Within r2SCAN+rVV10, a Cl atom (bonded to H, and to Si of the surface) of intact adsorbed HCl on clean β-Si3N4(0001) slab (adsorbate coverage of 0.67 per nm²) (remark: the surface is metastable, as it has a lower form; at best metastable, as a reacted form is lower) is found to have a bond length Cl-H of 1.30 Å, a bond length Cl-Si (to the surface) of 2.35 Å and a height above the adsorbate-free surface's top heavy atom of 1.6 Å.